Compound; Symmetry; measured; Method; Result
BiNbO4; R3, #146; BiNbO4 (phase not stated): density = 7.297 g/cm³ (from XRD lattice parameters); SCAN; crystallographic density Dx 5.10 g cm⁻³
MgScSbO5; Cc, #9; -; r2SCAN+rVV10; "crystallographic density Dx 4.88 g cm⁻³; energy relative to the most stable decomposition products 23 meV/atom; cohesive energy 5.61 eV per atom"
Ge2WO5; P21; -; r2SCAN meta-GGA; "crystallographic density Dx 7.21 g cm⁻³; energy relative to the most stable decomposition products 82 meV/atom; cohesive energy 5.51 eV per atom"
CrCoGa4; P4/mmm, #123; -; r2SCAN meta-GGA; "crystallographic density Dx 7.20 g cm⁻³; energy relative to the most stable decomposition products 50 meV/atom; cohesive energy 3.38 eV per atom; electronic DOS g(EF) 0.32 per eV per atom"